{"formula": "Pb₂Zn₃Te₅", "sg": "R3m, No. 160", "case": "at 3 GPa", "xc": "r2SCAN0", "calculated E_gap [eV]": 1.44}
{"formula": "Hf₃Zr₃GaBi₂", "sg": "P6̄2m, No. 189", "case": "+4.5% biaxial strain in the (11-20) plane, other dimensions held", "xc": "r²SCAN", "remark": "doubtful", "strain energy per atom [meV/atom]": 62.04}
{"formula": "C₄MnNO₅", "sg": "C2/c, No. 15", "xc": "PET-OMAD-S+D3(BJ) (machine-learned potential)", "volume [Å³/atom]": 15.1}
{"formula": "Ca2IrZnC", "sg": "P4/mmm", "xc": "HSE", "calculated E_gap [eV]": 0.00}
{"formula": "1T-PtSe₂", "sg": "P3̄m1, No. 164", "case": "+0.75% biaxial strain in the (0001) plane", "xc": "r2SCAN+D3(BJ)", "εzz (z normal to the (0001) plane) [%]": -1.874}
{"formula": "paramontroseite VO₂", "sg": "Pnma, No. 62", "xc": "PBEsol+DMFT", "maximum dynamically screened moment of a d shell in the paramagnetic state [μB]": 0.701, "maximum instantaneous local moment of a d shell [μB]": 1.586, "m*/m_band": 2.128}
{"formula": "MoCo3", "sg": "P-6m2", "xc": "rVV10", "electronic density of states near the Fermi level (within about 0.2 eV) [states/eV per atom]": 1.137, "Fermi velocity averaged over the Fermi surface [10⁵ m/s]": 2.882, "spin polarization near EF [%]": -32.17, "maximum spin magnetic moment on a single atom [μB]": 1.683}
{"formula": "MgZn₇Se₈", "sg": "I4̄2m, No. 121", "xc": "PET-OMat-S+D3(BJ) (machine-learned potential)", "GH [GPa]": 25.52, "polycrystalline Young's modulus (Hill) [GPa]": 67.14, "elastic stiffness coefficient c11 [GPa]": 81.13, "elastic stiffness coefficient c12 [GPa]": 50.26, "elastic stiffness coefficient c13 [GPa]": 50.17, "elastic stiffness coefficient c33 [GPa]": 81.46}
{"formula": "NaCdF3", "sg": "R3c", "case": "-1% uniaxial strain along [11-20]", "xc": "HSE", "a-axis lattice constant [Å]": 5.768, "length of lattice vector c [Å]": 15.29, "ρ [g/cm^3]": 4.380, "average nearest-neighbor distance [Å]": 2.225, "min. Na–1NN distance [Å]": 2.265, "maximum distance from Na to its first-shell neighbors [Å]": 2.400}
{"formula": "Hf₂Zr₃N₄", "sg": "P3̄m1, No. 164", "case": "at 12 GPa", "xc": "GGA-PBEsol", "volume [Å³/atom]": 12.3}
{"formula": "KSbF₆", "sg": "R3̄, No. 148", "case": "on the lattice of KUF6", "xc": "N12", "remark": "without LO-TO splitting", "top zone-centre optical mode [1/cm]": 649}
{"formula": "CaK₂Se₂", "sg": "P3̄m1, No. 164", "case": "+1.6% biaxial strain in the (10-10) plane, other dimensions held", "xc": "GGA-PBEsol", "average electron effective mass [mₑ]": 0.24}
{"formula": "HNiSe₂", "sg": "Pmn2₁, No. 31", "xc": "rev-vdW-DF2", "electronic density of states near the Fermi level (within about 0.2 eV) [states/eV per atom]": 0.284}
{"formula": "C16H20Te2", "sg": "P-1", "xc": "r2SCAN+rVV10", "remark": "doubtful", "average electron effective mass [mₑ]": 1.95}
{"formula": "Au₃Pd", "sg": "I4/mmm, No. 139", "case": "on the lattice of Au3Cu", "xc": "SevenNet-0 (machine-learned potential)", "elastic stiffness coefficient c44 [GPa]": 40.87, "Poisson's ratio (Hill)": 0.423, "polycrystalline longitudinal sound velocity [km/s]": 3.624, "S-wave velocity of the polycrystalline material [km/s]": 1.326, "Debye temperature (elastic) [K]": 175.4}
{"formula": "F", "sg": "P2₁/c, No. 14", "xc": "evGW0@r2SCAN", "calculated min. direct gap [eV]": 11.33}
{"formula": "Cu₂SnTe₃", "sg": "Imm2, No. 44", "xc": "HISS", "remark": "doubtful", "calculated E_gap [eV]": 0.53}
{"formula": "Zr4Pd5In", "sg": "P4/mmm", "xc": "r2SCAN+D3(BJ)", "electronic density of states near the Fermi level (within about 0.2 eV) [states/eV per atom]": 0.916}
{"formula": "MnCd₂", "sg": "P4/mmm, No. 123", "xc": "PET-OMat-S (machine-learned potential)", "remark": "not the ground state", "formation energy from the elements [eV per atom]": 0.26}
{"formula": "Hf₂Cu₆C", "sg": "Fm3̄m, No. 225", "xc": "HSE", "calculated E_gap [eV]": 0.00}
{"formula": "PdSe₂", "sg": "Pa3̄, No. 205", "case": "+1% uniaxial strain along [010]", "xc": "GGA-PBEsol", "ρ [g/cm^3]": 7.524, "average nearest-neighbor distance [Å]": 2.485, "min. Pd–1NN distance [Å]": 2.563, "maximum distance from Pd to its first-shell neighbors [Å]": 2.591, "average lateral strain [%]": -0.407, "measured": "unstrained PdSe2 (distorted pyrite-type orthorhombic, Pbca): density 6.77 g/cm³"}
{"formula": "alpha-AgGaO₂", "case": "+1.6% uniaxial strain along [0001], other dimensions held", "xc": "TASK", "calculated E_gap [eV]": 1.56, "measured": "unstrained AgGaO2 (α, R-3m): band gap 2.4 eV"}
{"formula": "Ni₃CuAl₂", "sg": "P3m1, No. 156", "case": "+1.2% biaxial strain in the (11-20) plane", "xc": "r²SCAN", "electronic density of states near the Fermi level (within about 0.2 eV) [states/eV per atom]": 0.697, "strain energy per atom [meV/atom]": 3.230, "average in-plane stress (tensile positive) [GPa]": 3.544}
{"formula": "MnP₂", "sg": "P6/mmm, No. 191", "xc": "optB88-vdW", "remark": "not the ground state; doubtful: this method may have relaxed the cell to another structure than the given one", "formation energy from the elements [eV per atom]": 0.47}
{"formula": "γ-SeO₂", "sg": "Pmc2₁, No. 26", "case": "-3% biaxial strain in the (001) plane, other dimensions held", "xc": "PET-OMat-S+D3(BJ) (machine-learned potential)", "strain energy per atom [meV/atom]": 7.988, "average in-plane stress (tensile positive) [GPa]": -3.208}
{"formula": "SrHfS₃", "sg": "R3̄, No. 148", "xc": "MACE-MPA-0 (machine-learned potential)", "GH [GPa]": 19.38, "polycrystalline Young's modulus (Hill) [GPa]": 52.06, "elastic stiffness coefficient c11 [GPa]": 95.07, "elastic stiffness coefficient c12 [GPa]": 55.01, "elastic stiffness coefficient c13 [GPa]": 33.92, "elastic stiffness coefficient c33 [GPa]": 72.62}
{"formula": "C₁₀H₄Cl₂N₂S", "sg": "P1̄, No. 2", "case": "at 3 GPa", "xc": "mTASK", "remark": "doubtful", "harmonic average of the effective mass of holes over crystal directions [mₑ]": 1.381}
{"formula": "MgGaF₅", "sg": "P1̄, No. 2", "xc": "PET-MAD-S 1.6 (machine-learned potential)", "lowest q = 0 optical phonon frequency ν_opt (minus sign if imaginary) [1/cm]": -145.9}
{"formula": "Pt3IrGe4", "sg": "C2/m", "xc": "HSE", "formation energy from the elements [eV per atom]": -0.46}
{"formula": "HBr phase III", "sg": "Cmc2₁, No. 36", "case": "+2.4% biaxial strain in the (001) plane", "xc": "HSE06@PBE", "calculated E_gap [eV]": 5.94}
{"formula": "Au₂N₄TeSe", "sg": "P1̄, No. 2", "case": "P-1 order with 100% unlike pairs", "xc": "PET-OMat-S+D3(BJ) (machine-learned potential)", "remark": "doubtful: it relaxed to a cell whose proportions differ from the given one's by over 8%", "formation energy from the elements [eV per atom]": -0.02}
{"formula": "ZrTiSe4", "sg": "P2/m", "xc": "HSE06+D3(BJ)", "remark": "doubtful: the gap is so narrow that the bands may be crossed or inverted", "calculated E_gap [eV]": 0.07}